Computed values

When Pb4Cd3SeTe6 (C2/m) is calculated with HSE06, the calculated max. energy gap near E_F is 0.552 eV and the calculated gap between the highest occupied and lowest unoccupied levels is 0.552 eV. We ran r2SCAN+SOC on Y5RuIr4 (P4/mmm) (remark: doubtful) and found that its DOS near E_F (about ±0.2 eV) is 0.439 states/eV per atom. When a neutral Cu vacancy (14-fold site) in Zr2PdNiCu2Ga2 (P-4m2) (32-atom cell) is calculated with GAM, the DOS near E_F (about ±0.4 eV) is 0.456 states/eV per atom. When a neutral Pt-site vacancy (V(Pt)) (next to 4 Nb and 8 Pt) in NbPt6Sn (P4/mmm) (32-atom simulation cell) is calculated with HSEsol, the DOS near E_F (about ±0.4 eV) is 0.382 states/eV per atom. When a neutral As vacancy in Sc4SiAsS2 (P2/m) (32-atom cell) is calculated with PBEsol, the DOS near E_F (about ±0.4 eV) is 0.356 states/eV per atom. When substitutional N on the C site (N(C)) in SrMo2Si2C (P4/mmm) (site fraction 1/4) is calculated with r²SCAN, the substitution energy is -1.11 eV. We ran PBEsol on VCr8 (I4/mmm) and found that its B_0 is 273 GPa. We ran B3PW91 on substitutional Sn on the Bi site (Sn(Bi)) in BiCrS3 (P-1) (site fraction 1/6) and found that its total spin magnetic moment of the cell is 17 μB and its largest local spin magnetic moment μ_spin is 3.069 μB. We ran DD-r2SCANH on S substituting for O (site 2 of 2) in La3BiO6 (R-3) (1 in 24) and found that its calculated max. energy gap near E_F is 4.708 eV and its calculated gap between the highest occupied and lowest unoccupied levels is 4.708 eV. We ran LDA on the Zr6C5(110) surface (C2/m) (d_slab = 14.2 Å) and found that its E_vac − E_F is 2.17 eV. When fcc Pt is calculated with HSE06, the DOS near E_F (about ±0.4 eV) is 1.230 states/eV per atom. We ran HSE03 on a neutral Si vacancy in Sc4Si3 (I-43d) (28-atom cell) and found that its DOS near E_F (about ±0.4 eV) is 0.578 states/eV per atom.